Simulation summary

- ZrBa₄N₄ [P1̄, no. 2]: r²SCAN (remark: without LO-TO splitting) highest optical phonon frequency at Γ 650 cm^-1